amorphous HfO2 surface at a coverage of 6.7 OH per nm², intact adsorbed Mo(NMe2)4, surface coverage 0.84 nm⁻² by r2SCAN on r2SCAN+rVV10 geometries (remark: one small patch, and a learned potential made the glass; a lower magnetic state wasn't used; at best metastable, as a reacted form is lower) -> ΔE_vac relative to the adsorbate-free surface -0.42 eV
amorphous SiO2 surface at a coverage of 4.1 OH per nm², adsorbed product of the step O-H* + O-Zn(OH)* → (O)2Zn* + H2O (earlier: ZnMe2 binds at O-H and loses Me as CH4, then H2O replaces the grafted group's Me with OH, releasing CH4), surface coverage 0.69 nm⁻² by r2SCAN on r2SCAN+rVV10 geometries (remark: one small patch, and a learned potential made the glass; the surface is metastable, as it has a lower form; the product may have lower forms) -> ΔE_vac relative to the adsorbate-free surface 0.19 eV
partially F-terminated AlN(0001) (three F to every four top Al atoms), intact adsorbed ZnEt2, surface coverage 1.00 nm⁻² by r2SCAN on r2SCAN+rVV10 geometries (remark: the slab has an unscreened polarization field; at best metastable, as a reacted form is lower; a bond of the surface opens) -> ΔE_vac relative to the adsorbate-free surface -0.41 eV
clean β-Si3N4(0001) surface, reacted trisilylamine (split into H6NSi3 (on N and Si) and 3 × H (on Si)), surface coverage 0.67 nm⁻² by r2SCAN on r2SCAN+rVV10 geometries (remark: the surface is metastable, as it has a lower form; other products may be lower) -> ΔE_vac relative to the adsorbate-free surface -0.56 eV
monoclinic ZrO2(-111) hydroxylated to 4.5 bridged OH groups/nm², reacted SOCl2 (split into OS (on O and Zr), HCl (with H from the slab, on Zr) and Cl (on Zr)), surface coverage 0.75 nm⁻² by r2SCAN on r2SCAN+rVV10 geometries (remark: other products may be lower) -> ΔE_vac relative to the adsorbate-free surface 0.71 eV
amorphous Al2O3 surface at a coverage of 7.2 OH per nm², intact adsorbed (benzene)(1,3-cyclohexadiene)ruthenium, surface coverage 0.90 nm⁻² by r2SCAN on r2SCAN+rVV10 geometries (remark: one small patch, and a learned potential made the glass; the surface is metastable, as it has a lower form) -> ΔE_vac relative to the adsorbate-free surface -0.20 eV
Si(100)-(2×1), with one H on each dimer atom, intact adsorbed Ta(NMe2)5, coverage 0.85 per nm² by r2SCAN on r2SCAN+rVV10 geometries -> ΔE_vac relative to the adsorbate-free surface -0.34 eV
bare wurtzite ZnO(10-10), intact adsorbed EtSH, coverage 0.75 per nm² by r2SCAN on r2SCAN+rVV10 geometries (remark: at best metastable, as a reacted form is lower) -> ΔE_vac relative to the adsorbate-free surface -0.78 eV
(100)-oriented Si0.5Ge0.5 in the 2×1 dimer reconstruction with one chemisorbed H at every dimer atom, reacted SF4 (split into F3S (on Ge) and F (on Si)), surface coverage 0.82 nm⁻² by r2SCAN on r2SCAN+rVV10 geometries (remark: one random arrangement of the alloy; other products may be lower) -> ΔE_vac relative to the adsorbate-free surface 0.57 eV
clean β-Ga2O3(010) surface, intact adsorbed acetylacetone (enol), surface coverage 0.73 nm⁻² by r2SCAN on r2SCAN+rVV10 geometries (remark: the surface is metastable, as it has a lower form; at best metastable, as a reacted form is lower; a bond of the surface opens) -> ΔE_vac relative to the adsorbate-free surface -0.46 eV
clean diamond C(100)(2×1), symmetric-dimer reconstruction, reacted Hf(NMe2)4 (split into C8H23HfN4 (on C) and H (on C)), surface coverage 0.99 nm⁻² by r2SCAN on r2SCAN+rVV10 geometries (remark: other products may be lower) -> ΔE_vac relative to the adsorbate-free surface -1.22 eV
Ge(100)-p(2×2) (clean, buckled dimers), intact adsorbed TaCl5, surface coverage 0.78 nm⁻² by r2SCAN on r2SCAN+rVV10 geometries -> ΔE_vac relative to the adsorbate-free surface 0.31 eV